Simulation summary

Formula  Symmetry  System  Method  Remark  ΔH_f [eV atom⁻¹]  measured
YGaAl2O6  R3, rhombohedral  -  GGA-PBEsol  -  -2.90  -
TiCoPd3Si10  R3m, rhombohedral  -  GGA-PBE  -  -0.26  -
Sb2TiScO6  Pmm2, orthorhombic  -  r²SCAN  doubtful: it includes the strain energy of another functional's geometry  -2.30  -
Ta2O5  Cmmm, orthorhombic  -  GGA-PBE  -  -2.85  Ta2O5 (phase not stated): formation enthalpy -488.8 kcal/mol (298 K, combustion calorimetry)
Sc2Y2AlN5  R3m  -  MACE-MPA-0 (machine-learned potential)  -  -1.61  -
SnSi2  P3m1, trigonal  -  r²SCAN  -  0.16  -
GeSiN2O  P1, triclinic  P1 ordered phase, 64% dissimilar pairs  GGA-PBEsol  -  -1.20  -
LuNbO4  P2/c  -  MACE-MPA-0 (machine-learned potential)  -  -3.30  -
Ag2Ga2SSe3  P3m1, trigonal  -  PBE+D3(BJ)  -  -0.07  -
BSbO4  I41/amd, tetragonal  -  GGA-PBE  doubtful: it includes the strain energy of another functional's geometry  -1.59  -
Cd2SnGeAs4  Aem2  -  PET-OMat-S (machine-learned potential)  -  -0.07  -
CrMnB4  Pmmm, orthorhombic  -  PET-OMat-S (machine-learned potential)  not the ground state  -0.31  -
Be15V6Cu8  Fm-3m, cubic  -  GGA-PBE  -  -0.12  -
SiGe2P4  P21/m, monoclinic  -  r²SCAN  -  0.20  -
NbTaN2  P-3m1  -  GGA-PBEsol  -  -1.19  -
InBNSb  R3m, rhombohedral  -  LDA  doubtful: it includes the strain energy of another functional's geometry  0.00  -
InGa3As4  Cc  -  GGA-PBE  doubtful: it includes the strain energy of another functional's geometry  -0.29  -
CsAgMoS4  F-43m, cubic  -  SCAN  doubtful: it includes the strain energy of another functional's geometry  -0.59  -
Ba2TiSnSe6  P4/mmm, tetragonal  -  SevenNet-l3i5 (machine-learned potential)  -  -1.15  -
BiAlO3  R32  -  GGA-PBE  -  -1.84  -
HfGeSi2O8  P2/m, monoclinic  -  SCAN  doubtful: it includes the strain energy of another functional's geometry  -2.79  -
SnVS2Se2  P-3m1, trigonal  -  MACE-MPA-0 (machine-learned potential)  doubtful: it includes the strain energy of another functional's geometry  -0.46  -
InGa2As3  Imm2, orthorhombic  -  r²SCAN  -  -0.42  -
ordered Hf0.25Zr0.75Se2  C222, orthorhombic  -  MACE-MPA-0 (machine-learned potential)  -  -1.18  -